Simulation summary

hexagonal ZnWN₂ (zinc tungsten nitride) in P6₃/mmc / DFT-r2SCAN / lattice constant a 2.910 Å / lattice constant c 10.79 Å / density 11.63 g/cm³ / mean distance to the nearest neighbour 2.140 Å / mean distance from Zn to its 6 nearest neighbours 2.184 Å
tetragonal IrRhNi₂Al₄ intermetallic in P4/mmm, Cu_Ni defect, 1 in 8 / DFT-r2SCAN / substitution energy 0.8 eV
triclinic Au₂As₄OF₂₃ in P1 / r2SCAN+D3(BJ) / density of states within about 0.4 eV of the Fermi level 0.096 states/eV per atom
monoclinic Ti₃Pt₄Si₄ (titanium platinum silicide) in C2/m / DFT-r2SCAN / lattice constant a 7.808 Å / lattice constant b 12.64 Å / lattice constant c 3.891 Å
tetragonal Sc₃Zr intermetallic in P4/mmm / DFT-r2SCAN / volume 24 Å³ per atom
tetragonal Ca₂Pt₃NiSi₄ (calcium platinum nickel silicide) in P4̄m2 / DFT-r2SCAN / lattice constant a 4.131 Å / lattice constant c 9.895 Å
monoclinic Au₃In₂Bi₂ intermetallic in C2/m, (001) face, 5.7 Å film / DFT-HSE06 / calculated band gap 0.0 eV
ScAlN2 in P4mm / DFT-PBEsol / calculated gap between filled and empty levels 0.171 eV
tetragonal V₅Mo₃ intermetallic in P4/mmm, W_Mo defect (site 2 of 2), 1 in 12 / DFT-r2SCAN / substitution energy 0.1 eV
tetragonal Ag₂Cu₇ intermetallic in I4/mmm, (101) face, 10.9 Å film / DFT-r2SCAN / mean distance to the nearest neighbour 2.504 Å / distance between the film's outermost nuclei 10.25 Å / shortest distance between two atoms 2.424 Å
CaMg₂Cu₂ intermetallic, slab cut parallel to the (010) plane, about 9 Å thick (on the ordered crystal's own axes), with In for the outermost Mg / DFT-PBEsol (remark: doubtful) / density of states within about 0.2 eV of the Fermi level 0.690 states/eV per atom
monoclinic Ru₅Pt₇ intermetallic in Cm, neutral Cᵢ defect, 36-atom cell / DFT-r2SCAN / largest shift of a host atom 0.154 Å